Simulation summary

cyclo[C(CH(CH3)2)CHCC(CH3)(O)CHCH] adsorbed on Ru(10-15) by rev-vdW-DF2 => d_min(H–Ru), adsorbate H to surface Ru 1.97 Å, d_min(C–Ru), adsorbate C to surface Ru 2.06 Å, d_min(O–Ru), adsorbate O to surface Ru 2.04 Å, longest carbon-carbon bond length in the adsorbate 1.54 Å, internal C-O bond length of the adsorbate 1.45 Å